{"formula": "Ga2MgSiP4", "sg": "I-42m, tetragonal", "xc": "HSE06 hybrid DFT", "highest vibration at Γ, without the longitudinal shift, in HSE06 [cm⁻¹]": 482, "strength of the strongest infrared line in HSE06 [km/mol per formula unit]": 874, "strength per volume of all the infrared lines in HSE06 [km/mol per Å³]": 19.31, "share of the strongest infrared line in the strength of all, in HSE06 [%]": 27, "frequency of the strongest infrared line in HSE06 [cm⁻¹]": 482}